Computed values

DFT-PBEsol gives Al3InP4 (P-43m) a Hill-averaged shear modulus GH of 41.67 GPa, an E_VRH of 106.9 GPa, a maximum phonon frequency at Γ (simulation cell) of 424.1 1/cm, a mixing enthalpy with respect to F-43m InP and F-43m AlP of 8.925 meV/atom, a VRH Poisson's ratio of 0.282 and a Vickers hardness (empirical model) of 6.292 GPa.
DFT-PBEsol gives B2 cobalt monoaluminide a Hill-averaged shear modulus GH of 123.3 GPa, an E_VRH of 305.4 GPa, an elastic stiffness coefficient c11 of 315.5 GPa, an elastic stiffness coefficient c12 of 133.8 GPa, an elastic stiffness coefficient c44 of 151.3 GPa and a VRH Poisson's ratio of 0.238. Measurements on it find a Young's modulus of 294 GPa (B2).
PET-OMAD-S (machine-learned potential) predicts that trigonal CdPb2S3 (P-3m1) has a Hill-averaged shear modulus GH of 23.23 GPa, an E_VRH of 61.97 GPa, an elastic stiffness coefficient c11 of 88.09 GPa, an elastic stiffness coefficient c12 of 47.19 GPa, an elastic stiffness coefficient c13 of 50.47 GPa and an elastic stiffness coefficient c33 of 86.46 GPa.
PET-OMat-S (machine-learned potential) predicts that tetragonal Al2CuPt (P4/mmm) has a Hill-averaged shear modulus GH of 44.24 GPa, an E_VRH of 120.9 GPa, an elastic stiffness coefficient c11 of 231.5 GPa, an elastic stiffness coefficient c12 of 81.88 GPa, an elastic stiffness coefficient c13 of 140.4 GPa and an elastic stiffness coefficient c33 of 170.8 GPa.
DFT-PBEsol gives zinc blende boron monophosphide (F-43m) (20 GPa) a Hill-averaged shear modulus GH of 185.0 GPa, an E_VRH of 441.7 GPa, an elastic stiffness coefficient c11 of 430.2 GPa, an elastic stiffness coefficient c12 of 145.5 GPa and an elastic stiffness coefficient c44 of 220.5 GPa. In experiments on BP (F-43m) at ambient pressure, the shear modulus is 136 GPa, the Young's modulus is 324 GPa, the C11 is 315 GPa (293 K) and the C44 is 160 GPa (293 K). In experiments on BP (zincblende, F-43m) at ambient pressure, the C12 is 100 GPa (298 K, Brillouin scattering).
DFT-PBEsol gives rhombohedral sodium bismuth disulfide (R-3m) a Hill-averaged shear modulus GH of 26.24 GPa, an E_VRH of 65.61 GPa, an elastic stiffness coefficient c11 of 91.82 GPa, an elastic stiffness coefficient c12 of 27.45 GPa and an elastic stiffness coefficient c13 of 26.03 GPa.
PET-OMAD-S (machine-learned potential) predicts that Heusler Cu2InTi has a Hill-averaged shear modulus GH of 43.70 GPa, an E_VRH of 117.4 GPa, an elastic stiffness coefficient c11 of 148.5 GPa, an elastic stiffness coefficient c12 of 113.2 GPa, an elastic stiffness coefficient c44 of 78.76 GPa and a VRH Poisson's ratio of 0.343.
PET-OMAD-S (machine-learned potential) predicts that inverse perovskite Ca3NTl has a Hill-averaged shear modulus GH of 30.02 GPa, an E_VRH of 75.49 GPa, an elastic stiffness coefficient c11 of 84.88 GPa, an elastic stiffness coefficient c12 of 35.41 GPa, an elastic stiffness coefficient c44 of 34.16 GPa and a VRH Poisson's ratio of 0.258.
DFT-r2SCAN gives hexagonal molybdenum diboride (P6/mmm) (using the VB2 cell parameters) (remark: doubtful) a Hill-averaged shear modulus GH of 246.2 GPa, an E_VRH of 634.4 GPa, a VRH Poisson's ratio of 0.289, a vL (polycrystal) of 9.933 km/s, an isotropic aggregate VS of 5.415 km/s and a ΘD (elastic) of 908.6 K. In experiments on unstrained MoB2 (phase not stated), the Young's modulus is 569 GPa and the Debye temperature is 534 K (calorimetric, low temperature, acoustic modes only convention, low-temperature heat capacity).
PET-OMAD-S (machine-learned potential) predicts that B2 CaHg has a Hill-averaged shear modulus GH of 22.11 GPa, an E_VRH of 55.79 GPa, an elastic stiffness coefficient c11 of 60.46 GPa, an elastic stiffness coefficient c12 of 28.28 GPa, an elastic stiffness coefficient c44 of 27.36 GPa and a VRH Poisson's ratio of 0.262.
MACE-MPA-0 (machine-learned potential) predicts that cubic Mo3Ni (Pm-3m) has a Hill-averaged shear modulus GH of 59.53 GPa, an E_VRH of 165.7 GPa, an elastic stiffness coefficient c11 of 302.3 GPa, an elastic stiffness coefficient c12 of 230.6 GPa, an elastic stiffness coefficient c44 of 83.57 GPa and a VRH Poisson's ratio of 0.392.
PET-OMAD-S (machine-learned potential) predicts that antifluorite sodium monosulfide has a Hill-averaged shear modulus GH of 15.95 GPa, an E_VRH of 40.27 GPa, an elastic stiffness coefficient c11 of 50.78 GPa, an elastic stiffness coefficient c12 of 16.93 GPa, an elastic stiffness coefficient c44 of 15.34 GPa and a maximum phonon frequency at Γ (simulation cell) of 237.0 1/cm. In the lab, it shows a C11 of 81.4 GPa (antifluorite), a C12 of 33.4 GPa (antifluorite) and a C44 of 21.3 GPa (antifluorite).